Calculated properties

At the HISS level, a sodium dopant on an indium site in bixbyite In2O3 (In site type: 6 × O at mean 2.18 Å, spin polarization 1 μB at q = -1 and 0 μB at q = -2) (remark: one charge is never the lowest (negative U)) shows a mass-weighted displacement ΔQ between charge states -1 and -2 of 3.36 amu^½ Å and a largest single-atom relaxation between charge states -1 and -2 of 0.19 Å.
At the hybrid DFT (HSE06) level, a germanium dopant on an aluminum site complexed with a nitrogen vacancy defect in AlN (charge -3, spin 1/2, about Cs symmetry, nucleus: N with 4 Al at 1.88 to 1.92 Å, 3.76 Å from the atom with the most spin, mean of 2 alike) shows a smallest-magnitude principal value of the ¹⁴N hyperfine tensor of 9.55 MHz, a ¹⁴N A-tensor eigenvalue of intermediate magnitude of 9.63 MHz, a largest-magnitude principal component of the nitrogen-14 hyperfine interaction of 14.5 MHz and a core-polarization contribution to the ¹⁴N isotropic hyperfine coupling constant of -1.39 MHz.
At the harmonic transition-state theory on RPBE//rev-vdW-DF2 level, the reaction of adsorbed NH2 with adsorbed oxygen to form adsorbed NH and adsorbed OH on Al/Cu-terminated η2-CuAl(001), with cell axes ordered b < c < a shows a base-10 logarithm of the per-site forward rate constant in s⁻¹ at 200 °C and unit coverages of 1.9, a base-10 logarithm of the per-site forward rate constant in s⁻¹ at 300 °C and unit coverages of 3.7, a base-10 logarithm of the per-site forward rate constant in s⁻¹ at 400 °C and unit coverages of 5.1 and a log₁₀(k_−1/s⁻¹), reverse step, per site with θ = 1 for each reacting adsorbate, T = 300 °C of 9.4.
At the rev-vdW-DF2 level, an ordered monolayer of the alkyne C6H10 (R-C≡CH → RCC* + ½ H2, R = butyl) on bare Al(111) (remark: this kind of calculation missed its lab check) shows a packing density with the lowest energy per molecule among 3.63, 4.15 and 4.84 of 3.63 molecules/nm².
At the RPBE//r2SCAN+rVV10 level, the reaction ZnEt2 → ZnEt* + Et* (dissociative adsorption) on bare Ge(100), with buckled dimers (p(2×2)) (surface supercell of 1.28 nm²) (remark: not checked against measurements) shows an adsorption energy prior to reaction, negative for binding of 0.42 eV, an E_rxn (product vs. separated reactants) of -1.01 eV and a best-site reaction energy, separated reactants to product (best of the sites found) of -1.09 eV.
At the PBE0-D3(BJ)//ωB97X-D3(BJ) level, the gas-phase protolysis ScCp2Cl + N2H4 → Sc(NH2NH)CpCl + CpH (remark: the same calculation in ωB97M-V missed its lab check on transition metals' reaction enthalpies) shows a H(products) − H(reactants) at 298 K of 54.2 kJ mol⁻¹.
According to r2SCAN + Kubo-Greenwood on PBEsol geometries, Ti72C18N10 in the amorphous state (quenched from the melt, no thermal motion) (remark: this method missed its lab check on glasses; a learned potential made the glass) has a residual (temperature-independent) part of the resistivity of 214 μΩ-cm.
According to DFT (PBEsol), randomly distributed Ti_W substitutional defects in WC (P-6m2) (W-site fraction 24%, overall site fraction 11.8/100) has an electronic density of states at the Fermi energy, N(E_F) of 0.52 states/(eV atom).
At the DFT (r2SCAN) level, the bcc Mo Σ11 (332)[1-10] symmetric tilt grain boundary containing Ga (solute swapped for a Mo atom 0.7 Å from the plane of the boundary, one per 0.93 nm² of boundary area) (remark: this method missed its lab check) shows a segregation energy relative to a substitutional site in bulk Mo (negative = favorable segregation) of -0.56 eV.
At the HSE06 on r2SCAN geometries level, an O atom (bonded to 3 In and 1 Ga; 2.56 Å from the defect) at interstitial H (charge +1; as a hydroxyl; nearest metals In at 2.5 Å, In at 2.5 Å, Ga at 2.5 Å, Ga at 2.5 Å and In at 2.9 Å) in In-Ga-Zn oxide (amorphous, 2:1:1 metal atomic ratio) (remark: such values missed their lab check; a learned potential made the glass) shows a NQCC C_Q for ¹⁷O of 2.17 MHz.
At the DD-PBE0 on r2SCAN geometries level, molybdenum interstitial in amorphous Y2Si2O7 (q = +1, E_F = E_g/2 above the VBM, average of the lowest-energy sites of all cells) (remark: not checked against measurements; a learned potential made the glass) shows an incorporation energy relative to an isolated Mo atom of -2.75 eV.
At the harmonic transition-state theory on r2SCAN+rVV10//rev-vdW-DF2 level, AlH(CH3)2* dissociation to Al(CH3)2* + H* on the (100) face of Al-terminated RuAl carrying 2.5 acetylacetonate per nm² (1.61 nm² cell, acac: acetylacetonate) (remark: the same calculation in rev-vdW-DF2 missed its lab check on clean surfaces' barriers; the barrier may be too high, as the path starts above the reactants' lowest state; the layer rearranges into a higher form than its reference, and a lower one may exist) shows a log₁₀ of the forward rate constant k_f (s⁻¹) at 200 °C of -5.1, a log₁₀ of the forward rate constant k_f (s⁻¹) at 300 °C of -1.8, a log₁₀ of the forward rate constant k_f (s⁻¹) at 400 °C of 0.5, a log₁₀(k_−1/s⁻¹), reverse step, per site with θ = 1 for each reacting adsorbate, T = 300 °C of 0.8 and a log10 of the reactive sticking coefficient at 300 °C, neglecting site blocking by the layer of -4.3.
According to r2SCAN+rVV10, an a-Si2N2O surface with 1.7 NH2, 3.4 OH and 3.4 NH per nm², after 5.1 HF per nm² have adsorbed (cell area 1.18 nm²) (remark: a rebuilt layer, which a real surface needn't reach; one patch of a glass that a learned potential made; the starting surface has a lower form) has an initial-state mean Bader charge of the surface nitrogen atoms that go on to bond 1 added H of -2.31 e, an average Bader charge on surface N atoms with 1 added H, after surface modification of -1.92 e, a mean N–Si back-bond length before modification, for back bonds that stay intact, surface N bonded to 1 of the added H of 1.735 Å and a post-modification average N–Si back-bond distance (unbroken bonds) at surface N sites with 1 added H of 1.709 Å.
At the G0W0@ωB97X-D3(BJ)//ωB97X-D3(BJ) level, gaseous CF3Br (name: bromotrifluoromethane) shows an ionization energy of occupied level 1, counted from the highest, degenerate levels grouped of 11.9 eV, an ionization energy of occupied level 2, counted from the highest, degenerate levels grouped of 14.2 eV, an ionization energy of occupied level 3, counted from the highest, degenerate levels grouped of 16.0 eV, an ionization energy of occupied level 4, counted from the highest, degenerate levels grouped of 16.6 eV, an ionization energy of occupied level 5, counted from the highest, degenerate levels grouped of 17.6 eV and an ionization energy of occupied level 6, counted from the highest, degenerate levels grouped of 19.9 eV.
At the DFT (LDA) level, a rocksalt (RS) Al0.67Sc0.33N supercell with substitutional doping of 8.33 Zn per 100 cations and 8.33 O per 100 anions (fully relaxed Al28Sc16Zn4N44O4 supercell, one special quasi-random structure) (remark: not checked against measurements) shows an a-axis lattice parameter of 4.196 Å.
According to optB88-vdW//rev-vdW-DF2, the surface reaction Al(CH3)2Cl* → Al(CH3)2* + Cl* over Al3Sc(111) (Al/Sc termination) at a Me-amd coverage of 2.5 per nm² (2.03 nm² cell, Me-amd: N,N'-dimethylacetamidinate) (remark: the same calculation in rev-vdW-DF2 missed its lab check on clean surfaces' barriers) has a forward activation barrier from the adsorbed reactant of 0.34 eV and an energy of the activated complex relative to the reactant in the gas phase of -1.02 eV.
According to r2SCAN+rVV10, (Ca, Mo) co-doped monoclinic HfO2 (P21/c) with 3.12% Ca and 3.12% Mo on the cation sites (fully relaxed Hf30CaMoO64 supercell, one special quasi-random structure) (remark: not checked against measurements) has a shortest cell edge in the pseudocubic setting of 5.093 Å, a middle pseudocubic lattice parameter of 5.189 Å and a longest pseudocubic lattice parameter of 5.254 Å.
At the r2SCAN+rVV10 level, a (001)-oriented polar orthorhombic Hf0.5Zr0.5O2 film (space group Pca2_1) between two short-circuited RuAl(110) electrodes (8 cation planes thick, ordered alloy, CsCl-type RuAl strained to fit the film, abrupt single-domain model, polarization counted from cubic fluorite, with 1 O added for each outermost cation at its top interface, polarized away from the top interface) (remark: the same calculation in HSE06 missed its lab check; an electrode reconstructed) shows an electron barrier height for polarization directed away from the interface of 1.69 eV, a Schottky barrier for electrons Φ_Bn (P toward the contact) of 1.75 eV, a φ_Bp at the interface where P points from the electrode into the film of 2.93 eV and a hole Schottky barrier height with polarization pointing toward the interface of 2.87 eV.
According to r2SCAN+rVV10, the band of the C-C stretch of CH bonded to two C and Ru (mixed with the bend of CH bonded to two C and Ru; the 2nd highest in wavenumber of 4 such; 2 modes per cell) at the reacting site after the step RuCp2 → Ru(C5H5)* + C5H5* on Ru(0001), with a quarter layer of O in hcp hollows (2×2) (1.0 nm² cell) (remark: such values missed their lab check in r2SCAN+rVV10; the product may have lower forms) has an intensity-weighted mean harmonic frequency of 1318 cm^-1 and a vibrational wavenumber in the harmonic approximation with hydrogen exchanged for deuterium of 1267 cm^-1.
At the r2SCAN-D4//ωB97X-D3(BJ) level, the gas-phase addition reaction Rh[MeC(NMe)2](CO)2 + SiH2Cl2 → RhH[MeC(NMe)2](SiHCl2)(CO)2 (Me-amd: N,N'-dimethylacetamidinate) (remark: the same calculation in ωB97M-V missed its lab check on activation energies) shows a 298 K activation enthalpy for the singlet channel measured from the separated-reactant asymptote of 27.9 kJ mol⁻¹.
According to r2SCAN on HSE06 geometries, a gallium dopant on a tin site complexed with interstitial hydrogen in tetragonal rutile SnO2 (charge +1, spin 1/2, about C1 symmetry, nucleus: Sn with 6 O at 2.00 to 2.18 Å, 2.18 Å from the atom with the most spin) has an integrated spin magnetization in the atom's Voronoi volume of -0.007 electrons.
At the BEEF-vdW on rescaled rev-vdW-DF2 geometries level, Zn_Ta defect at a depth of 3.7 Å in N-terminated ε-TaN(10-11) (remark: the same calculation in rev-vdW-DF2 missed its lab check on pure metals) shows a reaction energy ΔE for host + Zn(s) → Zn-substituted host + Ta(s) of 3.71 eV.
At the HSE06 on r2SCAN geometries level, a Ga atom (bonded to 4 O at 1.84 to 1.89 Å) (the higher in coupling of 2 such) in amorphous Ga-Zn oxide (Ga:Zn = 2:1) (defect-free, quenched sample 5) (remark: such values missed their lab check; a learned potential made the glass) shows a ⁷¹Ga quadrupolar coupling constant C_Q of -13.0 MHz.
At the DFT (r2SCAN) level, an extra Be atom in porous organosilicate glass (SiCOH) with two methyl groups to three Si (charge +2, mean over cells' lowest sites) (remark: this method missed its lab check; the glass is a bond-switching model) shows a distance from Be to its nearest neighbor of 1.63 Å.